compound  space group  system  functional  remark  result
RhAl  Pm-3m  free-standing 1.05 nm thick (110) film, 5 atomic layers, with 8 Cl atoms/nm² adsorbed in an ordered layer on the top face, 300 K, current along [1-10]  DFT (r2SCAN)  not checked against measurements; the adsorbed atoms are so close that they probably repel and overlap  ballistic-limit G/W (chemical potential shift Δμ = -0.2 eV) 5.35 G₀/nm; ballistic-limit G/W (chemical potential shift Δμ = -0.1 eV) 5.18 G₀/nm; ballistic-limit G/W (chemical potential shift Δμ = +0.1 eV) 4.46 G₀/nm; ballistic-limit G/W (chemical potential shift Δμ = +0.2 eV) 4.30 G₀/nm
gaseous AlCl2(OCH2CF3)⁻  -  doublet, anion of: dichloro(2,2,2-trifluoroethoxo)aluminium  ωB97X-D3(BJ)  -  central atom–ligand distance d(Al–Cl) 2.205 Å; distance between Al and O 1.761 Å; Cl-Al-Cl bond angle 106 deg; Cl–Al–O valence angle 106 deg
Cs + W system (two neutral atoms in free space)  -  ΔE = E_pair − ΣE_atom, lowest electronic state identified  scalar-relativistic PBE0  not checked against measurements  interaction potential at an internuclear distance of 0.9 Å 502.7 eV; interaction potential at an internuclear distance of 1 Å 322.6 eV; interaction potential at an internuclear distance of 1.1 Å 210.4 eV
polar orthorhombic HfO2 (space group Pca2_1) with 6.25% of the cations replaced by Y and 6.25% by Nb  -  no applied stress, random alloy modelled by one Hf28Y2Nb2O64 SQS, single-domain, axis convention: 1 the longest axis, 3 parallel to P on the fluorite-referenced branch  r2SCAN+rVV10  not checked against measurements  33 component of the piezoelectric strain tensor d -2.2 pm/V; 31 component of the piezoelectric strain tensor d -3.0 pm/V; 32 component of the piezoelectric strain tensor d -1.9 pm/V; 15 component of the piezoelectric strain tensor d -2.5 pm/V; 24 component of the piezoelectric strain tensor d 7.3 pm/V; d33,f with in-plane substrate clamping, along c -3.73 pm/V
the reaction CH3C(CH3)OH* → CH3C(CH3)O* + H* on Mo(110)  -  -  optB88-vdW//rev-vdW-DF2  the same calculation in rev-vdW-DF2 missed its lab check  barrier height from the adsorbed reactant to the transition state 0.69 eV
gaseous OsBr  -  name: osmium monobromide  r2SCAN-D4//ωB97X-D3(BJ)  not checked against measurements  vertical electron detachment energy of the anion 2.34 eV
MoP (molybdenum phosphide)  #187  isolated 0.8 nm thick (0001) slab, 5-atomic-layer slab, Mo termination on both surfaces, ordered F overlayer adsorbed on the upper one at a coverage of 5.5 atoms/nm², 300 K, current ∥ [11-20]  PBEsol on rescaled r2SCAN geometries  not checked against measurements  width-normalized ballistic conductance 6.99 G₀/nm; ballistic electrical conductance divided by cross-section area 0.686 ×10¹⁵ S/m²; conductance per unit cross section relative to bulk in the ballistic limit 1.09; ratio of electrical conductivity to that of the bulk for a common constant relaxation time 0.474
NbCl5 on Ir(111) precovered with 0.25 ML O in fcc sites, (2×2) cell  -  molecularly adsorbed at 0.98 per nm²  r2SCAN+rVV10  partly dissociated, with a bond stretched by over 18%; at best metastable, as a reacted form is lower in r2SCAN+rVV10; a bond of the surface opens  surface deformation energy 2.00 eV; ΔE_def of the adsorbate 2.48 eV; interaction energy of the deformed adsorbate and surface -7.40 eV; nonlocal vdW term of the adsorption energy -0.72 eV; change in zero-point energy upon adsorption 0.03 eV; highest harmonic vibrational frequency of the adsorbate 410 cm-1
splitting of AlH(CH3)2* into AlH(CH3)* and CH3* on the aluminum-terminated (001) face of theta-CuAl2 already bearing 2.2 acetylacetonate groups per square nanometer  -  1.83 nm² cell, acac: acetylacetonate  r2SCAN+rVV10//rev-vdW-DF2  the same calculation in rev-vdW-DF2 missed its lab check on clean surfaces' barriers; the surface itself rearranges; the layer rearranges into a higher form than its reference, and a lower one may exist; the layer has a lower arrangement that the search missed; counts from the reactant's rearranged layer  reverse activation barrier from the separately adsorbed products 0.55 eV
Ca-Si co-doped h-BN-like GaN (12.5% Ca, 12.5% Si of cation sites), constrained to be planar  -  relaxed lattice parameters and positions (zero stress), one Ga36Ca6Si6N48 SQS, no configurational averaging  r2SCAN+rVV10  -  effective coordination number around Ga 3.8; mean bond length of gallium atoms 1.963 Å; effective coordination number around Si 4.1; mean bond length of silicon atoms 1.832 Å; effective coordination number around Ca 4.7; mean bond length of calcium atoms 2.263 Å
the gas-phase reaction SiMe(OMe)3 → SiHMe(OMe)2 + HCHO  -  -  ωB97M(2)//PBE0-D3(BJ)  not checked against measurements  enthalpy of reaction at 298 K 202.1 kJ/mol
unsupported (101) nanosheet comprising 3 cationic layers of orthorhombic Pca21-Hf0.5Zr0.5O2  -  [001] polar axis, Hf and Zr on alternating atomic planes, pristine surfaces identified by the unrelaxed slab's polarization  r2SCAN+rVV10  not checked against measurements; the film left that phase as it relaxed, and what it became depends on the search  average bond length of 2-fold coordinated O at the positive polar surface 1.99 Å; average Bader charge on O atoms bonded to 2 cations at the positively polarized surface -1.24 e; average bond length of 3-fold coordinated O at the positive polar surface 2.14 Å; average Bader charge on O atoms bonded to 3 cations at the positively polarized surface -1.32 e
AlTi2C  #194  O bound to the Al vacancy, O coordination: 3 Ti, incl. E_f(V_Al) vs. elemental Al, O source: O2 gas  PBEsol on rescaled r2SCAN geometries  not checked against measurements  dissolution energy neglecting zero-point vibrations -1.38 eV; impurity solution energy after r2SCAN zero-point correction -1.35 eV
the gas-phase dissociation ZrCpBr2 → ZrCpBr + Br  -  -  ωB97M-V//ωB97X-D3(BJ)  not checked against measurements  ΔE_diss(0 K) 4.42 eV
gas-phase reaction Rh(iPr-amd)3 → Rh(iPr-amd)2 + iPr-amd  -  iPr-amd: N,N'-diisopropylacetamidinato  a collision-limit estimate on r2SCAN-D4//PBE0-D3(BJ)  not checked against measurements  log10 of the upper limit to the high-pressure-limit rate constant (s⁻¹) at 200 °C -4.8; log10 of the upper limit to the high-pressure-limit rate constant (s⁻¹) at 300 °C 0.1; log10 of the upper limit to the high-pressure-limit rate constant (s⁻¹) at 400 °C 3.6
Ga2RuLi  #225  structure optimized with r2SCAN  LAK + Boltzmann transport with a constant mean free path  not checked against measurements  orbital contribution to the transverse MR ratio (3-axis avg., B·λ = 100 T·nm) 0.40 %; orbital contribution to the transverse MR ratio (3-axis avg., B·λ = 1000 T·nm) 16 %; longitudinal orbital MR ratio [ρ(B) − ρ(0)]/ρ(0) at Bℓ = 100 T nm, three-axis mean 0.22 %; longitudinal orbital MR ratio [ρ(B) − ρ(0)]/ρ(0) at Bℓ = 1000 T nm, three-axis mean 7.5 %